magnesium oxide in Fm-3m, B at an interstitial site, +3 charge state, 1 × 10²⁰ defects per cm³, excluding phonon scattering by free carriers by HSE06 (partly with r2SCAN force constants) + T-matrix and Boltzmann transport (remark: the same calculation in r2SCAN missed its lab check on dopants that give free carriers; the defect's scattering is probably a little low) => mean phonon-defect scattering rate from the force-constant change alone (2 THz) 7.9 ns⁻¹, mean phonon-defect scattering rate from the force-constant change alone (3 THz) 40 ns⁻¹, mean phonon-defect scattering rate from the force-constant change alone (4 THz) 110 ns⁻¹, mean phonon-defect scattering rate from the force-constant change alone (6 THz) 260 ns⁻¹, mean phonon-defect scattering rate from the force-constant change alone (8 THz) 230 ns⁻¹, mean phonon-defect scattering rate from the force-constant change alone (12 THz) 290 ns⁻¹
cubic boron phosphide, F-for-P substitution, 1 x 10^20 uncharged defects per cm³, fluorine relaxed away from the ideal site by PBEsol (partly with r2SCAN force constants) + T-matrix and Boltzmann transport (remark: the same calculation in r2SCAN missed its lab check; from a small supercell, whose images affect the defect strongly) => mean phonon-defect scattering rate from the force-constant change alone (1.5 THz) 0.31 ns⁻¹, mean phonon-defect scattering rate from the force-constant change alone (2 THz) 1.2 ns⁻¹, mean phonon-defect scattering rate from the force-constant change alone (3 THz) 35 ns⁻¹, mean phonon-defect scattering rate from the force-constant change alone (4 THz) 76 ns⁻¹, mean phonon-defect scattering rate from the force-constant change alone (6 THz) 130 ns⁻¹, mean phonon-defect scattering rate from the force-constant change alone (8 THz) 130 ns⁻¹
wurtzite AlN in P63mc, Ba on Al's site, charge -1, no free-carrier scattering, 1e20 defects/cm³ by PBEsol (partly with r2SCAN force constants) + T-matrix and Boltzmann transport (remark: the same calculation in r2SCAN missed its lab check on dopants that give free carriers; the defect's scattering is probably a little low; from a small supercell, whose images affect the defect strongly) => mean phonon-defect scattering rate from the force-constant change alone (2 THz) 2.5 ns⁻¹, mean phonon-defect scattering rate from the force-constant change alone (3 THz) 28 ns⁻¹, mean phonon-defect scattering rate from the force-constant change alone (4 THz) 260 ns⁻¹, mean phonon-defect scattering rate from the force-constant change alone (6 THz) 160 ns⁻¹, mean phonon-defect scattering rate from the force-constant change alone (8 THz) 120 ns⁻¹, mean phonon-defect scattering rate from the force-constant change alone (12 THz) 66 ns⁻¹
monoclinic HfO2 in P21/c, interstitial H, charge -1, no free-carrier scattering, 1e20 defects/cm³ by HSE06 (partly with r2SCAN force constants) + T-matrix and Boltzmann transport (remark: the same calculation in r2SCAN missed its lab check on dopants that give free carriers; the defect's scattering is probably a little low; the host's anharmonic force constants fit less well than usual) => mean phonon-defect scattering rate from the force-constant change alone (1.5 THz) 2.9 ns⁻¹, mean phonon-defect scattering rate from the force-constant change alone (2 THz) 21 ns⁻¹, mean phonon-defect scattering rate from the force-constant change alone (3 THz) 38 ns⁻¹, mean phonon-defect scattering rate from the force-constant change alone (4 THz) 42 ns⁻¹, mean phonon-defect scattering rate from the force-constant change alone (6 THz) 58 ns⁻¹, mean phonon-defect scattering rate from the force-constant change alone (8 THz) 83 ns⁻¹
zinc-blende GaAs in F-43m, O on As's site, neutral, 1 unpaired electron, O relaxed off the site, 1e20 defects/cm³ by r2SCAN + T-matrix and Boltzmann transport (remark: this method missed its lab check; leaves out scattering by the defect's spin or reorientation) => mean phonon-defect scattering rate from the force-constant change alone (0.5 THz) 0.10 ns⁻¹, mean phonon-defect scattering rate from the force-constant change alone (1 THz) 2.9 ns⁻¹, mean phonon-defect scattering rate from the force-constant change alone (1.5 THz) 55 ns⁻¹, mean phonon-defect scattering rate from the force-constant change alone (2 THz) 71 ns⁻¹, mean phonon-defect scattering rate from the force-constant change alone (3 THz) 69 ns⁻¹, mean phonon-defect scattering rate from the force-constant change alone (4 THz) 19 ns⁻¹
zinc-blende aluminum phosphide, H at an interstitial site, +1 charge state, 1 × 10²⁰ defects per cm³, excluding phonon scattering by free carriers by PBEsol (partly with r2SCAN force constants) + T-matrix and Boltzmann transport (remark: the same calculation in r2SCAN missed its lab check on dopants that give free carriers; the defect's scattering is probably a little low; rough, as an atom is too loosely held to be harmonic; rough, as it relaxed to another structure than r2SCAN's; that move may be an artifact of one k-point) => mean phonon-defect scattering rate from the force-constant change alone (1 THz) 1.4 ns⁻¹, mean phonon-defect scattering rate from the force-constant change alone (1.5 THz) 17 ns⁻¹, mean phonon-defect scattering rate from the force-constant change alone (2 THz) 170 ns⁻¹, mean phonon-defect scattering rate from the force-constant change alone (3 THz) 75 ns⁻¹, mean phonon-defect scattering rate from the force-constant change alone (4 THz) 62 ns⁻¹, mean phonon-defect scattering rate from the force-constant change alone (6 THz) 64 ns⁻¹
rutile SnO2 in P42/mnm, Ga on Sn's site, charge -1, no free-carrier scattering, 1e20 defects/cm³ by HSE06 (partly with r2SCAN force constants) + T-matrix and Boltzmann transport (remark: the same calculation in r2SCAN missed its lab check on dopants that give free carriers; the defect's scattering is probably a little low) => mean phonon-defect scattering rate from the force-constant change alone (1.5 THz) 0.28 ns⁻¹, mean phonon-defect scattering rate from the force-constant change alone (2 THz) 0.93 ns⁻¹, mean phonon-defect scattering rate from the force-constant change alone (3 THz) 7.9 ns⁻¹, mean phonon-defect scattering rate from the force-constant change alone (4 THz) 31 ns⁻¹, mean phonon-defect scattering rate from the force-constant change alone (6 THz) 33 ns⁻¹, mean phonon-defect scattering rate from the force-constant change alone (8 THz) 44 ns⁻¹
wurtzite zinc oxide, Ca-for-Zn substitution, neutral, defect concentration 1 × 10²⁰ cm⁻³ by PBEsol (partly with r2SCAN force constants) + T-matrix and Boltzmann transport (remark: the same calculation in r2SCAN missed its lab check; the longest shear waves are probably too slow) => mean phonon-defect scattering rate from the force-constant change alone (0.5 THz) 0.063 ns⁻¹, mean phonon-defect scattering rate from the force-constant change alone (1 THz) 0.82 ns⁻¹